According to WC, a 2D slab of Nb3SnSe2S6 (remark: doubtful: it includes the strain energy of another functional's geometry) has a mixing energy relative to isostructural Nb3SnS8 and Nb3SnSe8 sheets of -6.197 meV atom⁻¹.
At the PET-OMat-S (machine-learned potential) level, a sheet of Nb3SnSe5S3 (remark: doubtful: the cell and its end members may not have kept one structure) shows a mixing energy relative to isostructural Nb3SnS8 and Nb3SnSe8 sheets of 5.193 meV atom⁻¹.